DFT results

Within r²SCAN, ordered Sn0.125Ge0.125Si0.75 (Pm) ([100]–[001] shear strain: +2.25%) is found to have an avg. NN distance rNN of 2.386 Å, a shortest Ge–X distance (X in the first shell) of 2.418 Å and a d_max from Ge to its first coordination shell of 2.613 Å.

Within r²SCAN, Y2RuZn2 (I4/mmm) (at the lattice parameters of Sc2RuZn2) is found to have an avg. NN distance rNN of 2.690 Å and an average nearest-neighbor distance at the 14-coordinate Y site of 3.012 Å.

Within r²SCAN, Na2AgAuSe2 (P-6m2) (on the lattice of Na2AgAuTe2) is found to have an avg. NN distance rNN of 2.950 Å and an average nearest-neighbor distance at the 3-coordinate Se site of 2.715 Å.

Within r²SCAN, ScCu4Cd (F-43m) (+2.4% biaxial strain in the (110) plane, other dimensions held) is found to have an avg. NN distance rNN of 2.631 Å, a shortest Cu–X distance (X in the first shell) of 2.466 Å and a d_max from Cu to its first coordination shell of 2.538 Å.

Mg5Y (Cmmm) (+2.4% shear strain between [001] and [100]) was studied in r²SCAN, where its avg. NN distance rNN equals 3.141 Å, its shortest Mg–X distance (X in the first shell) equals 3.015 Å and its d_max from Mg to its first coordination shell equals 3.366 Å.

Within r²SCAN, Ba2ZrTaO6 (Fm-3m) (at the lattice parameters of Ba2TiTaO6) is found to have an avg. NN distance rNN of 2.167 Å and an average nearest-neighbor distance at the 6-coordinate Zr site of 2.068 Å.

Within r²SCAN, CdN6 (C2) (uniaxial strain ∥ [100]: +2.4%, transverse dimensions constant) is found to have an avg. NN distance rNN of 1.318 Å, a shortest N–X distance (X in the first shell) of 1.145 Å and a d_max from N to its first coordination shell of 1.200 Å.

In2Ga2AsSb3 (Pmm2) (under biaxial strain of +2% in the (100) plane, other dimensions fixed) was studied in r²SCAN, where its avg. NN distance rNN equals 2.690 Å, its shortest Ga–X distance (X in the first shell) equals 2.582 Å and its d_max from Ga to its first coordination shell equals 2.711 Å.

Within r²SCAN, VIr5 (P4/mmm) (at the lattice parameters of VPt5) is found to have an avg. NN distance rNN of 2.732 Å and an average nearest-neighbor distance at the 12-coordinate Ir site of 2.767 Å.

double perovskite NaLa2TaO6 ([010]–[100] shear strain: +0.75%) was studied in HSE06, where its avg. NN distance rNN equals 2.096 Å, its shortest Na–X distance (X in the first shell) equals 2.319 Å and its d_max from Na to its first coordination shell equals 2.399 Å.

Within r²SCAN, GeTiO4 (Cc) (at the lattice parameters of GeSiO4) is found to have an avg. NN distance rNN of 1.743 Å and an average nearest-neighbor distance at the 4-coordinate Ti site of 1.802 Å.

Within r2SCAN+rVV10, HfSSe (C2/m) (at the lattice parameters of PtSSe) is found to have an avg. NN distance rNN of 2.550 Å and an average nearest-neighbor distance at the 6-coordinate Hf site of 2.567 Å.

K2CdSnS4 (I-42m) (+1.5% biaxial strain in the (110) plane, other dimensions held) was studied in r²SCAN, where its avg. NN distance rNN equals 2.672 Å, its shortest Cd–X distance (X in the first shell) equals 2.611 Å and its d_max from Cd to its first coordination shell equals 2.613 Å.

Within r²SCAN, strontium digallide (SrGa2) (P6/mmm) (at the lattice parameters of LaGa2) is found to have an avg. NN distance rNN of 2.768 Å and an average nearest-neighbor distance at the 12-coordinate Sr site of 3.346 Å.

ordered Si1.5Ge0.5C3 (Cm) (under biaxial strain of +1.5% in the (100) plane, other dimensions fixed) was studied in HSE06, where its avg. NN distance rNN equals 1.746 Å, its shortest C–X distance (X in the first shell) equals 1.618 Å and its d_max from C to its first coordination shell equals 1.944 Å.

Within r²SCAN, La2CoGe (R3m) (at the lattice parameters of La2CoSi) is found to have an avg. NN distance rNN of 2.685 Å and an average nearest-neighbor distance at the 3-coordinate Ge site of 2.361 Å.

Within PBEsol, LaZnSn2 (P4/nmm) (at the lattice parameters of YZnSn2) is found to have an avg. NN distance rNN of 2.910 Å and an average nearest-neighbor distance at the 12-coordinate La site of 3.197 Å.

NbSe2Br2 (C2/m) (at the lattice parameters of NbSe2I2) was studied in HSE06+D3, where its avg. NN distance rNN equals 2.555 Å and its average nearest-neighbor distance at the 2-coordinate Br site equals 2.840 Å.

Within r²SCAN, MoGe2C3 (P3m1) (at the lattice parameters of MoSi2C3) is found to have an avg. NN distance rNN of 1.921 Å and an average nearest-neighbor distance at the 4-coordinate Ge site of 1.910 Å.

GaGeP (P3m1) ([0001]–[11-20] shear strain: +4.5%) was studied in HSE06, where its avg. NN distance rNN equals 2.367 Å, its shortest Ge–X distance (X in the first shell) equals 2.352 Å and its d_max from Ge to its first coordination shell equals 2.474 Å.

Within r²SCAN, Ti2CuGe (P4/mmm) (under biaxial strain of +1% in the (001) plane, other dimensions fixed) is found to have an avg. NN distance rNN of 2.746 Å, a shortest Ti–X distance (X in the first shell) of 2.746 Å and a d_max from Ti to its first coordination shell of 2.813 Å.

Ga2GeTe4 (C2/m) (at the lattice parameters of Sc2GeTe4) was studied in PBEsol, where its avg. NN distance rNN equals 2.872 Å and its average nearest-neighbor distance at the 6-coordinate Ga site equals 2.898 Å.

Within HSE06, magnesium metaniobate (MgNb2O6) (C2/m) (at the lattice parameters of MgV2O6) is found to have an avg. NN distance rNN of 1.825 Å and an average nearest-neighbor distance at the 5-coordinate Nb site of 1.920 Å.

Within HSE06, AuTaO3 (R-3c) (on the lattice of AgTaO3) is found to have an avg. NN distance rNN of 2.081 Å and an average nearest-neighbor distance at the 3-coordinate Au site of 2.423 Å.